First-principles data

| Compound | System | Functional | Remark | Result |
|---|---|---|---|---|
| amorphous indium gallium zinc oxide with an atomic ratio of In:Ga:Zn = 1:4:1 | O atom (bonded to 2 In, 1 Ga and 1 Zn; to 2 In and 1 Ga without the defect; 2.63 Å from the defect) at interstitial H (charge -1; as a hydroxyl; nearest metals Ga at 2.4 Å, Zn at 2.5 Å, Ga at 2.8 Å, In at 2.8 Å and Zn at 3.0 Å) | LAK on r2SCAN geometries | such values missed their lab check; a learned potential made the glass; metals trap two of the electrons, and in HSE06 such forms are almost never as stable as charge +1 | oxygen-17 quadrupolar coupling C_Q 4.00 MHz |
| amorphous indium gallium oxide with an atomic In:Ga ratio of 2:1 | O atom (bonded to 3 In and 1 Ga at 2.00 to 2.18 Å), non-defective cell, melt-quench realization 7 | HSE06 on r2SCAN geometries | such values missed their lab check; a learned potential made the glass | oxygen-17 quadrupolar coupling C_Q -1.17 MHz |
| amorphous indium gallium oxide with an atomic In:Ga ratio of 1:2 | O atom (bonded to 2 In and 1 Ga at 1.80 to 2.11 Å), non-defective cell, melt-quench realization 8 | r²SCAN | such values missed their lab check; a learned potential made the glass | oxygen-17 quadrupolar coupling C_Q 6.09 MHz; quadrupole asymmetry parameter η 0.19 |